Calculated properties

r2SCAN+rVV10 run on Sc2Si2N4Se (space group #38) finished: total magnetic moment per atom = 0.00 μB/atom
r2SCAN+U run on Mo2Mg7O10 (space group #12) finished: total magnetic moment per atom = 0.00 μB/atom
HSE06 hybrid DFT run on Tc8Mn3Cu3Ca2O24 (space group #200) (remark: the magnetic order is undecided) finished: total magnetic moment per atom = 0.15 μB/atom
HSE06 hybrid DFT run on Al2SeO6 (space group #150) finished: total magnetic moment per atom = 0.00 μB/atom
r2SCAN+rVV10 run on Sn3O2 (space group #14) finished: total magnetic moment per atom = 0.00 μB/atom
r2SCAN meta-GGA run on W5Ge3 (space group #140) finished: total magnetic moment per atom = 0.00 μB/atom
r2SCAN meta-GGA run on Be12RuBa (space group #226) finished: total magnetic moment per atom = 0.00 μB/atom
r2SCAN meta-GGA run on SrFeC (space group P21/c) finished: total magnetic moment per atom = 0.00 μB/atom
r2SCAN+rVV10 run on MoInAuS4 (space group #3) finished: total magnetic moment per atom = 0.00 μB/atom
r2SCAN+rVV10 run on Au2Ir2Te5 (space group P21/m) finished: total magnetic moment per atom = 0.00 μB/atom
r2SCAN meta-GGA run on YZrO2N (space group P63cm) finished: total magnetic moment per atom = 0.00 μB/atom
r2SCAN meta-GGA run on Ti8Sr8C9 (space group #129) (remark: the magnetic order is undecided) finished: total magnetic moment per atom = 0.05 μB/atom
r2SCAN meta-GGA run on Zr2CuS4 (space group #227) finished: total magnetic moment per atom = 0.00 μB/atom
r2SCAN meta-GGA run on ReMgN3 (space group #15) finished: total magnetic moment per atom = 0.00 μB/atom
r2SCAN+rVV10 run on HfPdBi2Se6 (space group #2) finished: total magnetic moment per atom = 0.00 μB/atom
r2SCAN meta-GGA run on Zn3Cu2O4 (space group #164) (remark: the magnetic order is undecided) finished: total magnetic moment per atom = 0.03 μB/atom
r2SCAN meta-GGA run on SnMn3 (space group #221) finished: total magnetic moment per atom = 1.06 μB/atom
HSE06+D3 run on Bi4Te5 (space group #164) finished: total magnetic moment per atom = 0.00 μB/atom
r2SCAN meta-GGA run on Mn3Si (space group I4/mmm) finished: total magnetic moment per atom = 0.27 μB/atom
r2SCAN+U run on V2AgO5 (space group #62) finished: total magnetic moment per atom = 0.00 μB/atom
r2SCAN meta-GGA run on CaTiC (space group P4/nmm) (remark: the magnetic order is undecided) finished: total magnetic moment per atom = 0.00 μB/atom
r2SCAN meta-GGA run on Al2ZrO5 (space group C2/c) finished: total magnetic moment per atom = 0.00 μB/atom
r2SCAN meta-GGA run on LaSr (space group #57) (remark: the magnetic order is undecided) finished: total magnetic moment per atom = 0.04 μB/atom
r2SCAN meta-GGA run on Sr3TaO5 (space group P-3) finished: total magnetic moment per atom = 0.01 μB/atom
r2SCAN+U run on Fe8Cu3GeO16 (space group #115) (remark: the magnetic order is undecided) finished: total magnetic moment per atom = 0.04 μB/atom
r2SCAN meta-GGA run on Cu2RuO4 (space group P-1) finished: total magnetic moment per atom = 0.02 μB/atom
r2SCAN meta-GGA run on CuRuFeMnTi2 (space group #25) (remark: the magnetic order is undecided) finished: total magnetic moment per atom = 0.16 μB/atom
r2SCAN meta-GGA run on SnRa2 (space group #62) finished: total magnetic moment per atom = 0.00 μB/atom
r2SCAN meta-GGA run on AlSr2SbO5 (space group #7) finished: total magnetic moment per atom = 0.00 μB/atom
r2SCAN meta-GGA run on Al6B (space group #164) finished: total magnetic moment per atom = 0.00 μB/atom
r2SCAN meta-GGA run on Mn11V14C10 (space group #87) finished: total magnetic moment per atom = 0.56 μB/atom
r2SCAN meta-GGA run on Fe4Ni2Pt (space group I4/mmm) (remark: the magnetic order is undecided) finished: total magnetic moment per atom = 1.97 μB/atom